First-principles data

When a gain peak (mostly the symmetric C-H stretch of CH3 bonded to C) in the infrared difference spectrum (after less before, reacting groups only, field normal to the surface, 20 cm-1 line width) of the step ZnEt* → Zn* + Et* (earlier: ZnEt2 dissociates at its bond to Et) on bare Ru(0001) (1.0 nm² cell) is calculated with r²SCAN+rVV10 (remark: such values missed their lab check in r2SCAN+rVV10; the product may have lower forms), the harmonic wavenumber is 2984 cm^-1. When the band of the O-H stretch of hydrogen-bonded OH bonded to Si (the lower in wavenumber of 2 such; one mode per cell) at the reacting site after the step Si-O-H* + HfCl4 → Si-O-HfCl3* + HCl (earlier: SiCl4 binds at O-H and loses Cl as HCl, then H2O replaces the grafted group's Cl with OH, releasing HCl (three times)) on alpha-cristobalite SiO$_{2}$ (101) surface carrying 4.9 × 10¹⁴ single silanols/cm² (A$_{cell}$ = 1.6 nm²) is calculated with PBEsol (remark: such values missed their lab check in r2SCAN+rVV10; the product may have lower forms), the harmonic wavenumber is 3026 cm^-1.